## Hf4N3 (C2/m)
r²SCAN results
density: 13.58 g/cc
signed distance to the hull of all other phases (positive above): 43 meV per atom
crystal binding energy relative to isolated atoms: 7.34 eV/atom
N(E$_{F}$): 0.35 per eV per atom

## Sc$_{2}$BiSe (P6$_{3}$/mmc)
r2SCAN+rVV10 results
density: 6.74 g/cc
crystal binding energy relative to isolated atoms: 4.76 eV/atom
N(E$_{F}$): 0.626 per eV per atom